Calculations on Ag4 Au4 S1 Se3 (space group Cm, #8) with HSE06 hybrid DFT yield an average distance from S to its 4 nearest neighbors of 2.424 Å and an average distance from Se to its 4 nearest neighbors of 2.525 Å.
Calculations on Cu2 In2 S1 Te3 (space group C2, #5) with DFT (PBEsol) yield an average distance from S to its 4 nearest neighbors of 2.398 Å and an average distance from Te to its 4 nearest neighbors of 2.687 Å.
Calculations on the magnesium mercury sulfide Mg2HgS3 (space group Cc, #9) with HSE06 hybrid DFT yield an average distance from S to its 4 nearest neighbors of 2.488 Å.
With HSE06 hybrid DFT, we obtain for Ac4Se3STe2 (space group Cm) an average distance from S to its 4 nearest neighbors of 2.991 Å and an average distance from Se to its 4 nearest neighbors of 3.042 Å.
Calculations on Co2 P2 S1 Se1 (space group P21, #4) with r2SCAN meta-GGA yield an average distance from S to its 4 nearest neighbors of 2.278 Å and an average distance from Se to its 4 nearest neighbors of 2.330 Å.
Calculations on Cd2 In1 Na1 S3 Se1 (space group Cm, #8) with r2SCAN meta-GGA yield an average distance from S to its 4 nearest neighbors of 2.575 Å and an average distance from Se to its 4 nearest neighbors of 2.677 Å.
With r2SCAN meta-GGA, we obtain for Cd2 Li2 Rb2 S1 Se3 (space group C2, #5) an average distance from S to its 4 nearest neighbors of 2.548 Å and an average distance from Se to its 4 nearest neighbors of 2.661 Å.
With HSE06 hybrid DFT, we obtain for Al1 Cu2 Ga1 S3 Se1 (space group P1, #1) an average distance from S to its 4 nearest neighbors of 2.307 Å.
With r2SCAN meta-GGA, we obtain for Mg2 S1 Se3 Zn2 (space group Pc, #7) an average distance from S to its 4 nearest neighbors of 2.400 Å and an average distance from Se to its 4 nearest neighbors of 2.516 Å.
Calculations on Cu2ZnIn2Se2S3 (space group Cm) with r2SCAN meta-GGA yield an average distance from S to its 4 nearest neighbors of 2.393 Å and an average distance from Se to its 4 nearest neighbors of 2.506 Å.
With r2SCAN meta-GGA, we obtain for Al2 Cu2 S1 Se1 Te2 (space group C2, #5) an average distance from S to its 4 nearest neighbors of 2.313 Å and an average distance from Se to its 4 nearest neighbors of 2.471 Å.
Calculations on K2 Li2 S1 Se1 (space group Imma, #74) with DFT (PBEsol) yield an average distance from S to its 4 nearest neighbors of 2.503 Å.